With RPBE, we obtain for a N-on-B antisite defect in hexagonal boron nitride (at the measured lattice, charge +2, D3h symmetry, atom: the defect's N, with 3 N as neighbours) a single-atom (Einstein) wavenumber (stiffest axis, with all other atoms held) of 1093 cm-1.
Calculations on Al substituting for Zn in B4 zinc oxide (charge +1, C3v symmetry, atom: the defect's Al, with 4 O as neighbours) with r2SCAN meta-GGA yield a single-atom (Einstein) wavenumber (stiffest axis, with all other atoms held) of 505 cm-1, a single-atom (Einstein) wavenumber (middle axis, with all other atoms held) of 504 cm-1 and a single-atom (Einstein) wavenumber (softest axis, with all other atoms held) of 491 cm-1.